DFT results

Compound; Case; Functional; Remark; Result
amorphous Ga-Zn oxide (Ga:Zn = 1:1); "O atom (bonded to 1 Ga and 2 Zn; 3.48 Å from the defect) at an O vacancy with one H 4.0 Å away (charge -1; as H on metal; the missing O was bonded to 2 Ga and 2 Zn; the metals nearest to the vacant site are Ga at 1.3 Å, Zn at 1.8 Å, Zn at 2.1 Å, Zn at 3.2 Å and Zn at 3.4 Å)"; r²SCAN; "not checked against measurements; a learned potential made the glass; metals trap two of the electrons; without the cell's charged background, about 0.2 eV higher per unit of positive charge; with the core hole its sign may differ"; "initial-state O 1s core-level binding energy shift relative to the O average in the defect-free film -0.68 eV; initial-state chemical shift of the O 1s XPS binding energy from the same atom's defect-free value -0.17 eV"
hydroxylated anatase TiO2(001), with 4.7 terminal OH per nm²; reaction O-H* + GaMe3 → O-GaMe2* + CH4 (first ligand exchange), 1.28 nm² cell; transition-state theory on r2SCAN+rVV10; this method missed its lab check on barriers; "log₁₀ of the rate of crossing the barrier from the gas, per free site, in s⁻¹, at p = 1 Torr and T = 200 °C 4.3; log₁₀ of the rate of crossing the barrier from the gas, per free site, in s⁻¹, at p = 1 Torr and T = 300 °C 3.4; log₁₀ of the rate of crossing the barrier from the gas, per free site, in s⁻¹, at p = 1 Torr and T = 400 °C 2.8; log10[k(100 °C)/s⁻¹], starting from the adsorbed state 7.2; log10[k(200 °C)/s⁻¹], starting from the adsorbed state 8.3; log10[k(300 °C)/s⁻¹], starting from the adsorbed state 9.0"